Ga5Al3TeSe7 in P3m1
functional: LC-ωPBE
calculated band gap: 5.50 eV

CoZr4N5 in I4/m, spins alternating (001) planes
functional: HSE
calculated band gap: 0.00 eV

Zr2TiSe3Te3 in P3m1, at 4.5 GPa
functional: HSE03
calculated band gap: 0.00 eV

Ti4CdSb in P-6m2
functional: GGA-PBEsol
calculated band gap: 0.00 eV

K2LiGaF6 in Fm-3m, at 5 GPa
functional: revPBE0
calculated band gap: 10.19 eV

MoSi2-type Cr2Al, +1% axial strain in the [001] direction
functional: HSE
calculated band gap: 0.00 eV

Al2SnSe in I-42d
functional: HSE
calculated band gap: 1.59 eV

Ti3VMoN5 in R3m
functional: TM
calculated band gap: 0.00 eV

Mg2SnGeS6 in R3
functional: HSE12s
calculated band gap: 2.12 eV

LuTaSe4 in P2/c
functional: HSE
calculated band gap: 1.16 eV

C2H4N2Se2 in P21/c, under 0.5 GPa
functional: r2SCAN+D3(BJ)
calculated band gap: 1.90 eV

MgLa3O in Pm-3m, +1% axial strain in the [001] direction
functional: GGA-PBEsol
calculated band gap: 0.00 eV

CsKNa2Te2 in P4mm
functional: optB88-vdW
calculated band gap: 1.88 eV

ordered Zn0.75Hg0.25Se in Pmm2, atomic ordering with Pmm2 symmetry
functional: HSE
calculated band gap: 1.49 eV

HfRh4Cu2Si in P4/mmm
functional: HSE
calculated band gap: 0.00 eV

Pt2CoNiGe2 in P-4m2
functional: DFT-LDA
calculated band gap: 0.00 eV